HSE12s gives CoIrAg14 intermetallic (space group Cmmm) a net spin moment of 0.13 μB/atom. DFT-PBEsol predicts that the thallium cobalt fluoride TlCoF6 (space group R-3) has a net spin moment of 0.50 μB/atom. PBEsol+SOC gives Ta5Fe4Co intermetallic (space group P4/mmm) a net spin moment of 0.52 μB/atom. DFT-PBEsol gives the cesium vanadium selenide CsVSe2 (space group C2/c) (alternating spin-up and spin-down (010) planes) a net spin moment of 0.00 μB/atom.